DFT results

MoSn3S6Se2 (C2/m) / rev-vdW-DF2 / formation energy: -0.40 eV/atom
CaInAlS₄ (Cmcm) / r2SCAN (remark: doubtful) / hole mass (harmonic mean over directions): 1.407 m_e
Y2PtTe (R-3m) / GAM / resistivity times mean free path, ρλ (in the basal plane): 30.77 10⁻¹⁶ Ω m² / resistivity times mean free path, ρλ (along c): 19.21 10⁻¹⁶ Ω m²
Sc₂GaAlN₄ (P4/mmm), pressure: 3 GPa / HSE06 / calculated band gap: 1.62 eV